r²SCAN gives a neutral O vacancy (V_O) in hexagonal O2SSc2 (#194) (30-atom cell) an average outward displacement of the defect's nearest neighbors of 0.051 angstrom and a maximum displacement of a host atom from its unrelaxed position of 0.069 angstrom. r²SCAN gives monoclinic KLaS4Si (#11) a cell length a of 6.611 angstrom, a lattice constant b of 6.616 angstrom and a c-axis lattice parameter of 8.712 angstrom. GGA-PBEsol gives Ge-site P (P_Ge) (next to 1 Ge and 3 Sn) in rhombohedral ordered Sn0.25Ge0.75 (#160) (1 in 21) a substitution energy of 0.13 eV. GGA-PBEsol gives the (010) face of orthorhombic O4TiW (#65) (3.4 Å film) a calculated bandgap of 0.00 eV. r²SCAN gives a freestanding sheet of Nb2O5 an E_vac − E_VBM of 9.68 eV. LDA gives a neutral Ge vacancy (V_Ge) (site 2 of 3) in trigonal ordered Ge0.375Si0.625 (#156) (32-atom cell, Si-rich) a formation energy E_f of 3.40 eV. GGA-PBE predicts that a neutral Mg-on-Al antisite defect (Mg_Al) in rhombohedral AlGaMgO4 (#160) (28-atom cell) has a calculated maximum bandgap in the neighbourhood of the Fermi energy of 3.071 eV and a calculated gap between the highest occupied and lowest unoccupied levels of 0.000 eV. PET-MAD-S 1.6 (machine-learned potential) gives a neutral Ge-on-Sn antisite in SnGeSe4 (P-3m1) (36-atom cell, from the pure elements) (remark: doubtful: it includes the strain energy of another functional's geometry) a formation energy E_f of 0.76 eV. GGA-PBEsol gives the (10-10) face of trigonal CrPdSb2 (#164) (3.5 Å film) an electronic DOS in a window of about ±0.2 eV centered on the Fermi energy of 0.658 states/eV per atom, an electron spin polarization in an energy window around E_F of 33.59 % and a max. atomic spin moment m_s of 3.497 μB. GGA-PBE predicts that N-site C (C_N) in wurtzite InN (#186) (12.5% C) (remark: doubtful) has a total magnetic moment per cell of 0.273 μB and a max. atomic spin moment m_s of 0.065 μB. r²SCAN gives a neutral N vacancy (V_N) (site 8 of 8) in monoclinic Ge2N8Si3Sn (#6) (28-atom cell) (remark: doubtful) a total magnetic moment per cell of 0.500 μB and a max. atomic spin moment m_s of 0.057 μB. PET-OMat-S+D3(BJ) (machine-learned potential) predicts that Ga substituting for Sn in SnSi5C6 (R3) (1 in 4) has a substitution energy of -0.56 eV. GGA-PBEsol gives orthorhombic GeO8Si2Sn (#71) (remark: doubtful: it includes the strain energy of another functional's geometry) an enthalpy of mixing ΔH_mix from the Immm end members GeSi3O8 and GeSn3O8 of 75.63 meV per atom. GGA-PBE gives a neutral Zn vacancy (V_Zn) in trigonal CdMg2O4Zn (#156) (32-atom cell, from the pure elements) a formation energy E_f of 5.49 eV. r²SCAN gives a neutral Li interstitial (Li_i) in cubic Hf3N4 (28-atom cell, N-rich) a formation energy E_f of 4.13 eV. PBE+D3(BJ) gives a neutral Al vacancy in GaAl2As3 (Imm2) (30-atom cell, from the pure elements) (remark: doubtful: it includes the strain energy of another functional's geometry) a formation energy E_f of 3.92 eV.